DFT results

compound  space group  case  lab value  theory  result
AgAlC$_{6}$Cs$_{2}$  Amm2, No. 38  -  -  DFT (r2SCAN)  formation energy 0.28 eV per atom
AcO$_{9}$P$_{3}$  C222$_{1}$, No. 20  -  -  r2SCAN0  volume 14.7 Å³ per atom
OSe$_{3}$Zr$_{2}$  P-3m1, No. 164  -  -  r2SCAN+rVV10  volume 21.9 Å³ per atom
LiInSe2  Ibam  -  LiInSe2 (orthorhombic, Pna21): band gap = 2.86 eV (direct)  hybrid DFT (HSE06)  calculated band gap 2.50 eV
HfO2  P63/mmc  -  -  DFT (PBE)  magnetic moment 0.00 μB per atom
ErS$_{2}$  P-62m, No. 189  -  -  DFT (r2SCAN)  density 6.49 g/cm³; energy above competing phases 328 meV/atom; states at Fermi level 0.61 per eV per atom
H$_{4}$Si  I-42m, No. 121  -  -  r2SCAN+D4, harmonic  lowest optical phonon at Γ (negative if imaginary) by r2SCAN 204 cm⁻¹; highest phonon at Γ without the LO shift by r2SCAN 2238 cm⁻¹; lowest phonon among the waves that double the cell (negative if imaginary) by r2SCAN 46 cm⁻¹; most imaginary phonon (negative, or 0 if there is none) by r2SCAN 0 cm⁻¹; top of the phonon spectrum by r2SCAN 2256 cm⁻¹; mean phonon frequency by r2SCAN 957 cm⁻¹
FLi  Fm-3m, No. 225  -  -  DD-r2SCANH  excess of the least direct gap over the band gap by DD-r2SCANH 0.00 eV
GdI$_{2}$  P2/c, No. 13  -  -  r2SCAN+rVV10  formation energy -1.44 eV per atom
ReCoAl2  Fm-3m  -  -  DFT (r2SCAN)  magnetic moment 0.18 μB per atom
Cr(SO4)F  I-4  -  -  r2SCAN+U  formation energy -2.00 eV per atom
CoNaS$_{2}$  C2/c, No. 15  -  -  DFT (r2SCAN)  formation energy -0.69 eV per atom
Ag$_{2}$KS$_{2}$Tl  P4/nmm, No. 129  -  -  DFT (r2SCAN)  density 6.15 g/cm³; energy above competing phases 39 meV/atom; cohesive energy 2.96 eV/atom
MgNaO$_{4}$V  Pc, No. 7  -  -  DFT (r2SCAN)  shear modulus 16 GPa; Young's modulus 41 GPa
CrFSe  I4$_{1}$md, No. 109  -  -  DFT (PBE)  volume 19.0 Å³ per atom
CLi$_{2}$N$_{2}$Nb$_{2}$  P6$_{3}$mc, No. 186  -  -  DFT (r2SCAN)  density 5.78 g/cm³; cohesive energy 5.66 eV/atom; states at Fermi level 0.04 per eV per atom
Fe$_{5}$Li$_{3}$O$_{9}$  P2$_{1}$, No. 4  -  -  DFT (r2SCAN)  volume 11.8 Å³ per atom
Fe$_{4}$Ge$_{4}$Hf$_{3}$  Immm, No. 71  double counting: fixed, kelvin: 600  -  PBEsol+DMFT at 600 K with a fixed double counting  magnetic ions' share of the states at the poorer edge of the gap by DMFT, taken as 0 if there is no gap or a wide band sets it 0.0 %
Co2OF3  Imma  -  -  r2SCAN+U  formation energy -1.97 eV per atom
Bi$_{3}$GdO$_{6}$  C2/m, No. 12  -  -  r2SCAN+rVV10  magnetic moment 0.00 μB per atom
alpha-CoV2O6  C2/m  -  -  r2SCAN+U  density 4.24 g/cm³; energy above competing phases -17 meV/atom
ClOTl  P4/nmm, No. 129  -  -  r2SCAN+rVV10  formation energy -0.82 eV per atom
F$_{7}$RbW  R3, No. 146  -  -  DFT (PBE)  density 4.28 g/cm³; energy above competing phases -84 meV/atom; cohesive energy 4.71 eV/atom
Cl$_{2}$IrTh$_{2}$  P-3m1, No. 164  -  -  r2SCAN+rVV10  density 8.59 g/cm³; energy above competing phases -30 meV/atom; cohesive energy 6.37 eV/atom; states at Fermi level 0.58 per eV per atom